Simulation summary

LaY5Te4 (space group R-3m)
functional: r2SCAN+rVV10
remark: the magnetic order is undecided
largest atomic moment: 0.34 μB
magnetisation: 0.00 T
size of the spin polarisation at Fermi level: 0.00 %

GaAlTeO6 (space group P-31c)
functional: r2SCAN
lattice thermal conductivity along a at 300 K by the Boltzmann equation in r2SCAN: 13.48 W/(m K)
lattice thermal conductivity along b at 300 K by the Boltzmann equation in r2SCAN: 13.48 W/(m K)
lattice thermal conductivity along c at 300 K by the Boltzmann equation in r2SCAN: 12.63 W/(m K)
free path beyond which half of the heat is carried at 300 K by the Boltzmann equation in r2SCAN: 48.4 nm
mean lattice thermal conductivity with one isotope of each element at 300 K by the Boltzmann equation in r2SCAN: 13.39 W/(m K)
share of the heat-carrying phonons' scattering that is by four-phonon collisions at 300 K by the Boltzmann equation in r2SCAN: 3.2 %

Ba5Rh2Pd2Ge4H5F (space group I-4m2)
functional: PBEsol
volume: 20.1 Å³/atom

SrSnSeS2 (space group Pnma)
functional: HSE06+D3
volume: 22.7 Å³/atom

LuSe2 (space group P4/nmm)
functional: r2SCAN
width of the hyperbolic range of photon energy: 1.79 eV
chroma C*: 31
lightness L*: 65
redness a*: 16
yellowness b*: 27
least plasma energy over polarisations: 0.26 eV

GdTaRu2 (space group Fm-3m)
functional: r2SCAN
remark: the magnetic order is undecided
net moment: 1.75 μB/atom

CuSbSe (space group Pnma)
functional: HSE06
calculated band gap: 0.46 eV

Ba2CuWO6 (space group C2/m)
functional: r2SCAN+U
bulk modulus: 110 GPa

Ir2TiAl (space group I4/mmm)
functional: Meep, on r2SCAN
wire-grid extinction ratio at 365 nm: 52.8 dB
wire-grid transmittance at 365 nm: 57 %

Hf3TiAl3 (space group P6mm)
functional: r2SCAN
shear modulus: 97 GPa
Young's modulus: 231 GPa

VW2Si6 (space group I4/mmm)
functional: r2SCAN
volume: 13.1 Å³/atom

Li3La5Ti6Nb2O26 (space group P2)
functional: HSE06
calculated least direct gap: 3.78 eV
calculated band gap with spin-orbit coupling: 3.66 eV

Li4Au2InSn (space group P-4m2)
functional: r2SCAN
density: 8.00 g/cm³
energy above competing phases: -1 meV/atom
cohesive energy: 2.89 eV/atom
states at Fermi level: 0.26 per eV per atom

Al2TeSe2 (space group Cmc2_1)
functional: r2SCAN, static, by perturbation theory
powder's static d: 14.71 pm/V
largest static d for like polarisations: 23.24 pm/V

InCrTe2 (space group P-3m1)
functional: r2SCAN
density: 6.23 g/cm³
energy above competing phases: 76 meV/atom
cohesive energy: 2.97 eV/atom
states at Fermi level: 0.31 per eV per atom

Ba7SrCaSi12O15(CN2)6N8 (space group P1)
functional: PBE0
calculated band gap: 5.59 eV

monoclinic GaAlO3, temperature: 300, grain: 20
functional: r2SCAN
lattice thermal conductivity along c at 300 K by the Boltzmann equation in r2SCAN: 22.99 W/(m K)

Er3BiMgSe3 (space group Pm-3m)
functional: r2SCAN+rVV10
energy of formation: -1.51 eV/atom

Na6Ni3Si34 (space group R-3m), no spin
functional: HSE06
calculated band gap: 0.00 eV

Pb3GeS4 (space group Pm)
functional: r2SCAN
density: 6.66 g/cm³
energy above competing phases: 54 meV/atom
cohesive energy: 3.54 eV/atom

W12O32N (space group Amm2)
functional: r2SCAN
volume: 13.6 Å³/atom

LiTaSF4 (space group P4/nmm)
functional: r2SCANh
calculated least direct gap: 5.14 eV
calculated band gap with spin-orbit coupling: 4.73 eV
density: 4.15 g/cm³
energy above competing phases: 46 meV/atom

Pb3Ge10Te10S3 (space group R3), temperature: 300, bands: hse06, carriers: holes, doping: 19
functional: perturbation theory (r2SCAN)
electronic permittivity, as AMSET was given it: 24.9

(100) In4As3Te surface (space group I-42m)
functional: r2SCAN+rVV10
surface energy: 0.41 J/m2

Cs2AgTaTe4 (space group P-1)
functional: r2SCAN+rVV10
bulk modulus: 17 GPa

(12-33) Sr3Mg6Sn2Si3 surface (space group P6_3/m)
functional: r2SCAN
remark: may be polar
surface energy: 0.80 J/m2

NdB2C (space group R-3m)
functional: r2SCAN
energy of formation: -0.51 eV/atom

BeO (space group P4_2/mnm)
functional: r2SCAN
shear modulus: 140 GPa
Young's modulus: 344 GPa
measured: BeO (P63mc): shear modulus = 161.8 GPa (polycrystal, 298 K), Young's modulus = 300 GPa (ceramic of density 2.80)

(11-22) KZnAs surface (space group P6_3/mmc)
functional: r2SCAN
surface energy: 0.53 J/m2

RbBaSnNbO6 (space group F-43m), temperature: 300
functional: HSE06
lattice thermal conductivity in its best direction at 300 K by the Boltzmann equation in HSE06: 8.50 W/(m K)
mean lattice thermal conductivity with one isotope of each element at 300 K by the Boltzmann equation in HSE06: 8.59 W/(m K)
share of the heat-carrying phonons' scattering that is by four-phonon collisions at 300 K by the Boltzmann equation in HSE06: 5.0 %
free path beyond which half of the heat is carried at 300 K by the Boltzmann equation in HSE06: 37.8 nm
lattice thermal conductivity along a at 300 K by the Boltzmann equation in HSE06: 8.50 W/(m K)
lattice thermal conductivity along b at 300 K by the Boltzmann equation in HSE06: 8.50 W/(m K)

CuAu3Ga3AlTe8 (space group P2)
functional: HSE06
calculated band gap: 0.69 eV

HfZr2GeO8 (space group I-42m)
functional: r2SCAN
density: 7.11 g/cm³
energy above competing phases: 5 meV/atom
cohesive energy: 6.98 eV/atom